First-principles data

Task: estimate the r2SCAN ΔSCF on r2SCAN+rVV10 geometries result for a surface Ti atom (bonded to 4 O, and to O of the adsorbate; 1.6 Å below the adsorbate-free surface's top heavy atom) beside the adsorbed product of the step OH* + HCOOH → O2CH* + H2O on hydroxylated anatase TiO2(001) slab with 4.7 terminally bound OH per nm² of surface (coverage 0.78 × 10¹⁴ cm⁻²) (remark: the real surface's full reconstruction is left out; the product may have lower forms; less sure for a transition metal in a compound).
Answer: titanium 2p3/2 core-electron binding energy shift (ΔCEBE) from the same level in the substrate -0.35 eV, initial-state contribution to the Ti 2p3/2 core-level shift relative to the substrate peak -0.69 eV and Ti 2p3/2 final-state shift vs. the substrate line 0.34 eV

Task: estimate the PBEsol ΔSCF on r2SCAN+rVV10 geometries result for a surface Ti atom (bonded to 6 Si, and to N, O and C of the adsorbate; level with the adsorbate-free surface's top heavy atom) beside reacted Co(CO)3(NO) (split into C3CoO3 (on Si and Ti), N (on Si and Ti) and O (on Si and Ti)) on clean C54-TiSi2(001) slab (coverage 0.64 × 10¹⁴ cm⁻²) (remark: its lab check passed, but had no case like this; the thin slab distorts; the surface is metastable, as it has a lower form; other products may be lower).
Answer: titanium 2p3/2 core-electron binding energy shift (ΔCEBE) from the same level in the substrate 0.68 eV

Task: estimate the r2SCAN ΔSCF on r2SCAN+rVV10 geometries result for a surface Ti atom (bonded to 5 N, and to C of the adsorbate; 0.2 Å above the adsorbate-free surface's top heavy atom) beside the adsorbed product of the step AlMe2Cl → AlMeCl* + Me* on bare TiN(100) (coverage 0.86 per nm²) (remark: its lab check passed, but had no case like this; the program warned about the relaxation's electronic state; the product may have lower forms).
Answer: titanium 2p3/2 core-electron binding energy shift (ΔCEBE) from the same level in the substrate 0.44 eV, initial-state contribution to the Ti 2p3/2 core-level shift relative to the substrate peak 0.36 eV and Ti 2p3/2 final-state shift vs. the substrate line 0.08 eV